{"compound": "zincblende BN", "system": "Mn at the B position, charge +2, spin 1, about Td symmetry, nucleus: B with 4 N at 1.56 to 1.57 Å, 3.63 Å from the atom with the most spin, mean of 6 alike", "method": "DD-PBE0 on HSE06 geometries", "¹¹B isotropic HFCC [MHz]": 0.26, "axial part b of the boron-11 hyperfine tensor (where A∥ = a + 2b) [MHz]": 0.62, "boron-11 quadrupole coupling constant (QCC) [MHz]": -0.25, "net spin within the atom's Voronoi cell [electrons]": 0.000}
{"compound": "4H-SiC", "system": "complex of Sc at the Si position and B at the C position, 4H polytype, charge -1, spin 1/2, on the hexagonal site of C and the quasi-cubic site of Si, about Cs symmetry, nucleus: B with 3 Si at 1.90 to 1.91 Å and 1 Sc at 2.15 Å, part of the defect and with the most spin", "method": "DFT-HSE06", "remark": "in a test radical the isotropic part was over 25% off the all-electron value", "¹¹B isotropic HFCC [MHz]": 42.5, "axial part b of the boron-11 hyperfine tensor (where A∥ = a + 2b) [MHz]": 36.5}
{"compound": "alpha-GaN", "system": "complex of B at the Ga position and As at the N position, charge +1, spin 1/2, about Cs symmetry, nucleus: B with 3 N at 1.57 Å and 1 As at 2.22 Å, part of the defect, 2.22 Å from the atom with the most spin", "method": "r2SCAN on HSE06 geometries", "remark": "in a test radical the isotropic part was over 25% off the all-electron value", "¹¹B isotropic HFCC [MHz]": -17.3, "axial part b of the boron-11 hyperfine tensor (where A∥ = a + 2b) [MHz]": 4.53}
{"compound": "tetragonal HfSiO4", "space_group": "I41/amd", "system": "complex of F at the O position and B at the Si position, charge -1, spin 1/2, about Cs symmetry, nucleus: B with 3 O at 1.44 to 1.46 Å, part of the defect and with the most spin", "method": "DD-PBE0 on HSE06 geometries", "remark": "this charge is never the stable one", "¹¹B isotropic HFCC [MHz]": 181, "axial part b of the boron-11 hyperfine tensor (where A∥ = a + 2b) [MHz]": 27.5, "net spin within the atom's Voronoi cell [electrons]": 0.412}
{"compound": "cubic C", "space_group": "Fd-3m", "system": "complex of Ge at a substitutional site and B at a substitutional site, charge 0, spin 1/2, about C3v symmetry, nucleus: B with 3 C at 1.54 Å and 1 Ge at 1.86 Å, part of the defect and with the most spin", "method": "PBEsol on HSE06 geometries", "¹¹B isotropic HFCC [MHz]": 26.1, "axial part b of the boron-11 hyperfine tensor (where A∥ = a + 2b) [MHz]": 21.4, "boron-11 quadrupole coupling constant (QCC) [MHz]": 1.81, "net spin within the atom's Voronoi cell [electrons]": 0.243}
{"compound": "zinc-blende InP", "space_group": "F-43m", "system": "B on In's site next to interstitial H, charge 0, spin 1/2, about C3v symmetry, nucleus: B with 1 H at 1.27 Å and 3 P at 2.04 Å, part of the defect, 3.21 Å from the atom with the most spin", "method": "DFT-HSE06", "remark": "this charge is never the stable one; in a test radical the isotropic part was over 25% off the all-electron value", "¹¹B isotropic HFCC [MHz]": 103, "axial part b of the boron-11 hyperfine tensor (where A∥ = a + 2b) [MHz]": 14.1}
{"compound": "MgO", "space_group": "Fm-3m", "system": "B on Mg's site next to Sc on Mg's site, charge -1, spin 1/2, about Cs symmetry, nucleus: B with 1 O at 1.37 Å, 2 Mg at 2.33 Å and 1 Sc at 2.38 Å, part of the defect and with the most spin", "method": "DD-PBE0 on HSE06 geometries", "¹¹B isotropic HFCC [MHz]": 253, "axial part b of the boron-11 hyperfine tensor (where A∥ = a + 2b) [MHz]": 38.1, "boron-11 quadrupole coupling constant (QCC) [MHz]": 4.26, "net spin within the atom's Voronoi cell [electrons]": 0.594}
{"compound": "α-quartz SiO2", "system": "complex of a K interstitial and B at the Si position, charge +1, spin 1/2, about C1 symmetry, nucleus: B with 3 O at 1.35 to 1.38 Å, part of the defect, 2.79 Å from the atom with the most spin", "method": "PBEsol on HSE06 geometries", "¹¹B isotropic HFCC [MHz]": -0.56, "axial part b of the boron-11 hyperfine tensor (where A∥ = a + 2b) [MHz]": 0.89, "boron-11 quadrupole coupling constant (QCC) [MHz]": 2.96, "net spin within the atom's Voronoi cell [electrons]": 0.000}